Compound, Space group, Case, Functional, Result
TiBe4(116), "I4/mmm, No. 139", -, r²SCAN, γ_surf 2.62 J/m²
Ta4GaB(101), "P4/mcc, No. 124", -, r²SCAN, workfunction 3.85 eV
KLu2CuS4, "Cmcm, No. 63", -, r²SCAN, calculated density 5.57 g/cc; decomposition energy ΔEd (compound minus competing phases) -13 meV/atom; cohesive energy (E_coh) 5.02 eV atom⁻¹
Mo3MnB4, Pmm2, (013) surface, r²SCAN, γ_surf 2.87 J/m²